First-principles data

[r²SCAN-L] Co4IrNiAl2 (#65): DOS near EF (about ±0.2 eV) = 1.148 states/eV per atom, spin polarisation near the Fermi level = -36.98 %, largest on-site spin moment = 1.092 μB
[PBEsol] Y2Au6Al (#12) (remark: doubtful: it relaxed to a cell whose proportions differ from the given one's by over 8%): DOS near EF (about ±0.2 eV) = 0.390 states/eV per atom
[r2SCAN] RhIn2 (#225) (remark: doubtful): speed of sound (shear waves, polycrystal) = 1.901 km s⁻¹, θD from the mean sound velocity = 230.7 K
[r²SCAN+D3(BJ)] BeZnSeTe (#119): mean atomic volume = 22.3 Å3/atom
[GFN1-xTB (tight binding)] Nb8Re (#139): mean atomic volume = 18.4 Å3/atom
[PBEsol] inverse Heusler Mn2CoAl, sheared by +1.8% between the [110] and [001] axes (remark: doubtful): ⟨dNN⟩ = 2.420 Å, minimum first-shell distance around Mn = 2.416 Å, longest Mn–neighbour distance in the first coordination sphere = 2.477 Å
[r2SCAN] BaAg2Ge2 (I4/mmm), +1.6% uniaxial strain along [100]: calculated band gap = 0.00 eV
[HISS] HfV4Mo (#65): calculated band gap = 0.00 eV
[PBEsol] MgCdCu2Te4 (#119): formation enthalpy = -0.18 eV per atom
[GLLB-SC] Hg3Zn5S7Se (#156): hole effective mass (harmonic mean over directions) = 0.449 mₑ
[LDA] BaSrAgBi (#216), +1% equibiaxial strain in (111): mean atomic volume = 32.4 Å3/atom
[B3LYP] InAl2GaP3As (Pm): calculated smallest valence-to-conduction band gap at the same k-point = 2.601 eV